Computed values

The reaction PH3(g) → PH2* + H* (dissociative adsorption) at the two atoms of one dimer (bare Si and bare Si) on clean Si0.25Ge0.75(001)-2×1, strained to the lattice of Si (−3.0%) (2.36 nm² cell) was studied in r2SCAN+rVV10 (remark: not checked against measurements; one random arrangement of the alloy), where its adsorption energy before reaction, E(adsorbed) − E(separated) equals -1.22 eV and its E(product) − E(separated reactants) equals -2.30 eV.
An In atom (neighbours O at 2.08, 2.08, 2.29 and 2.38 Å; nearest metal Ga at 3.19 Å; 2.04 Å from the defect) with the most spin in its sphere at an O vacancy (charge +1; the missing O was bonded to 2 In and 1 Ga; nearest metals In at 2.0 Å, In at 2.1 Å, Ga at 2.3 Å, Ga at 3.5 Å and In at 3.8 Å) in amorphous InGaZnO4 (cooled at 270 K/ps) was studied in r2SCAN (remark: a learned potential made the glass; this form is never the stable one in HSE06), where its local s spin magnetization inside the PAW sphere equals 0.138 electrons, its p-orbital spin population in the atom's PAW sphere equals 0.081 electrons and its n_d↑ − n_d↓ in the atom's PAW sphere equals 0.004 electrons.
Within B2GP-PLYP-D3(BJ)//ωB97X-D3(BJ), the gas-phase dissociation ZrCl4(NHMe2) → ZrCl3(NHMe2) + Cl (remark: not checked against measurements) is found to have an energy required to break the bond at T = 0 K of 4.79 eV.
gaseous AlCpCl2 (partial pressure 10 Pa in 100 Pa of N2) was studied in unimolecular rate theory on ωB97M(2)//PBE0-D3(BJ) (remark: the same calculation in ωB97M-V missed its lab check on main-group rates), where its log10 of the upper-bound overall first-order rate of one-step unimolecular decomposition in s⁻¹ at 100 °C equals -28.5, its log10 of the upper-bound overall first-order rate of one-step unimolecular decomposition in s⁻¹ at 200 °C equals -18.5, its log10 of the upper-bound overall first-order rate of one-step unimolecular decomposition in s⁻¹ at 300 °C equals -11.9, its log10 of the upper-bound overall first-order rate of one-step unimolecular decomposition in s⁻¹ at 400 °C equals -7.3 and its temperature at which the upper bound on the total single-step unimolecular decomposition rate constant reaches 0.01 s⁻¹ equals 575 °C.
the gas-phase ion-pair formation e⁻ + CF3CHFCHF2 → CHF2CHF⁻ (as loosely held pieces) + CF3⁺ + e⁻ (parent molecule: 1,1,1,2,3,3-hexafluoropropane) was studied in CCSD(T)//ωB97X-D3(BJ) (remark: not checked against measurements), where its E_th (thermochemical, 0 K) equals 11.20 eV.
SiH4* + Cl* → SiH3* + HCl* on Mo(110) (8.9 Cl/nm² precoverage) (cell cross-section 1.12 nm^2) was studied in harmonic transition-state theory on rev-vdW-DF2 (remark: this method missed its lab check on clean surfaces' barriers; an adsorbed state may be short-lived; it may split as it lands; a lower path, on which other bonds change too, may exist; only an estimate, as no saddle converged), where its log10(k_f/s⁻¹) at 200 °C, per site at unit coverages equals -8.9, its log10(k_f/s⁻¹) at 300 °C, per site at unit coverages equals -5.5 and its log10(k_f/s⁻¹) at 400 °C, per site at unit coverages equals -3.2.
An O atom (bonded to 2 Ga and 1 Zn at 1.83 to 1.95 Å) in In-Ga-Zn oxide (amorphous, 1:2:1 metal atomic ratio) (defect-free, melt-quenched sample 2) was studied in LAK on r2SCAN geometries (remark: such values missed their lab check; a learned potential made the glass), where its ¹⁷O quadrupolar coupling constant C_Q equals 3.55 MHz.
BaAg (Pnma) (r2SCAN structure, axes b < c < a) was studied in PBEsol, where its mean Fermi velocity v_F equals 3.90 ×10⁵ m/s.